Formula	Symmetry	Theory	Bulk modulus B<sub>0</sub> [GPa]
Gd<sub>3</sub>CuAg<sub>2</sub>O<sub>6</sub>	C2/m, no. 12	PBEsol	116
LaAuGa<sub>2</sub>	R-3m, no. 166	PBEsol	83